Crystal & Space group & Theory & Remark & Result \\
\hline
Sr$_{2}$ZrTiO$_{6}$ & P4/mmm, No. 123 & rigid-ion Morse (force field) & - & elastic constant C44 90.79 GPa \\
Co$_{2}$AgCu$_{2}$ & R$\bar{3}$m, No. 166 & MACE-MPA-0 (machine-learned potential) & - & elastic constant C44 37.19 GPa; Poisson's ratio (Hill average) 0.335; longitudinal speed of sound in a polycrystal 4.621 km/s; transverse speed of sound in a polycrystal 2.300 km/s; elastic Debye temperature 327.2 K \\
PbSnSe$_{2}$ & P4/mmm, No. 123 & PW91 & doubtful & elastic constant C44 17.83 GPa; Poisson's ratio (Hill average) 0.257; longitudinal speed of sound in a polycrystal 3.555 km/s; transverse speed of sound in a polycrystal 2.034 km/s; elastic Debye temperature 219.3 K \\
Rh$_{3}$Ge & Pm$\bar{3}$m, No. 221 & DFT (LDA) & - & elastic constant C44 126.7 GPa; Poisson's ratio (Hill average) 0.374; longitudinal speed of sound in a polycrystal 5.592 km/s; transverse speed of sound in a polycrystal 2.506 km/s; elastic Debye temperature 354.1 K \\